DFT results

## clean Ge(001)-2x1, reaction Sb (adatom) + Ge (top layer) → Sb (top layer) + Ge (adatom) (an adatom's exchange into the top layer), surface supercell of 2.56 nm²
RPBE//r2SCAN+rVV10 results
remark: not checked against measurements
activation barrier: 0.71 eV
reverse barrier: 1.02 eV